Calculated properties

With rev-vdW-DF2//r2SCAN+rVV10, we obtain for aniline adsorbed on bare Si(111), with adatoms and rest atoms (2×2) (adsorbed as the whole molecule, 0.65 per square nanometre) (remark: the same calculation in r2SCAN+rVV10 missed its lab check) an adsorption energy (negative if bound) of -1.10 eV. Calculations on a single S-for-Si substitution 0.7 Å under the mixed Si–Ti termination of TiSi(210) (setting with a > c > b) with rev-vdW-DF2 (remark: this method missed its lab check on pure metals) yield a substitution energy (S taken from gaseous H2S minus H2, Si returned to solid Si) of -0.70 eV and a segregation energy (from the like site 5.0 Å deep, negative if this site is favored) of -0.67 eV. With HISS, we obtain for a nearest-neighbor C(Si)–V(O) pair in alpha-quartz SiO2 (overall spin moment 0 μB when the defect charge is 0, 1 μB when it is -1, metastable arrangement when it is 0) (remark: it has rearranged away from the named sites; such values missed their lab check) a vertical emission energy if radiative (electron capture at charge 0) of 1.39 eV, a vertical photoionization energy (electron release from charge -1) of 4.80 eV, a vertical emission energy if radiative (hole capture at charge -1) of 4.17 eV and a vertical photoionization energy (hole release from charge 0) of 7.58 eV. Calculations on Ga,P-codoped polar orthorhombic Hf0.5Zr0.5O2 (Pca2₁) with 3.12% Ga and 3.12% P on the cation sites (zero stress, one Hf15Zr15GaPO64 SQS supercell, coherent switching, oxygen moving across the cation planes, Pbcm pathway) with HSE06 on r2SCAN+rVV10 geometries (remark: not checked against measurements) yield a switching barrier of 182.9 meV per formula unit. With DFT (r2SCAN), we obtain for a nearest-neighbor V(Al)–H(i) pair in rhombohedral perovskite AlLaO3 (charge state -2) a Bader charge of La (mean over 4 atoms 3.4 Å from the defect's centre) of 2.14 e, a Bader charge of Al (one atom 3.9 Å from the defect's centre) of 2.51 e and a Bader charge of Al (one atom 4.3 Å from the defect's centre) of 2.51 e. Calculations on a Zr atom (bonded to 6 O at 2.03 to 2.29 Å and 1 H at 2.15 Å; bonded to the added H; 1.1 Å into the orthorhombic Hf0.5Zr0.5O2 from the interface) at interstitial H (charge -1; 0.4 Å into the amorphous SiO2 from the interface) in a stack of interface model of orthorhombic Hf0.5Zr0.5O2(100) on a-SiO2 with r2SCAN ΔSCF on HSE06 geometries (remark: atoms' shifts narrowly missed their lab check; one small model of the interface; the alloy is an ordered stand-in) yield a core-level Zr 3d binding-energy shift (relative to the mean line inside the orthorhombic Hf0.5Zr0.5O2 without the defect) of -0.24 eV. Calculations on the (112) symmetric tilt grain boundary about the [1-10] axis in θ-CuAl2, with Ta replacing Cu (1.21 solute atoms/nm²) with RPBE (remark: not checked against measurements; may include another fault beside the boundary; a lower structure may exist) yield a segregation energy from the same sort of site in bulk CuAl2 (negative if bound) (most stable site) of -1.22 eV. Calculations on the reaction CoCp(CO)2 → Co(C5H5)(CO)* + CO (neutral ligand's displacement) on β-Si3N4(0001) with 6.0 NH2 and 6.0 NH per nm² (1.50 nm² cell) with HSE06-D3(BJ)//r2SCAN+rVV10 (remark: not checked against measurements; a spin crossing wasn't calculated) yield an overall barrier (largest rise from any state to a later one, desorption included) of 1.27 eV.